{"compound": "8-formula-unit anatase TiO2 cell containing 1 In_Ti and 1 Cl_O", "system": "lowest-energy config. found, stress = 0, SG Cm", "method": "PBEsol", "remark": "not checked against measurements; functionals give different forms of the anatase cell; its symmetry isn't settled", "frequency of the lowest optical mode at Γ in the 24-atom cell without LO-TO splitting [1/cm]": 18, "highest Γ-point optical phonon frequency (24-atom cell, without LO-TO splitting) [1/cm]": 826}